Calculated properties

compound, symmetry, method, result
Zn2Sc2O5, "R3m, No. 160", Boltzmann equation in r2SCAN, "share of the lattice thermal conductivity that is tunnelling between modes at 300 K by the Boltzmann equation in r2SCAN 3.43 %; ratio of the best direction's lattice thermal conductivity to the worst's at 300 K by the Boltzmann equation in r2SCAN 1.45; lattice thermal conductivity in its worst direction at 300 K by the Boltzmann equation in r2SCAN 8.13 W/(m K); mean width of the phonons, as a share of their frequency, in r2SCAN at 300 K 2.6 %; mean lattice thermal conductivity at 300 K by the Boltzmann equation in r2SCAN 10.57 W/(m K)"
Pd4ZnAl3, "R3, No. 146", DFT (r2SCAN), volume 14.4 Å³/atom